According to r²SCAN, Fe2RuIr6 (space group P-1, #2) has an average volume per atom of 13.7 A^3/atom.
At the r²SCAN level, Li8Sm7Ge10 (space group Cmmm, #65) shows an average QTAIM atomic volume of Li of 3.4 Å^3, an average QTAIM atomic volume of Sm of 20.7 Å^3 and an average QTAIM atomic volume of Ge of 32.2 Å^3.
According to r²SCAN, RhAu5 (space group Amm2, #38) has a maximum ρλ over the transport axes of 18.1 ×10⁻¹⁶ Ω m².
At the r²SCAN+rVV10 level, InSbTe2 (space group P2_1/m, #11) shows a D_calc of 6.52 g/cm^3.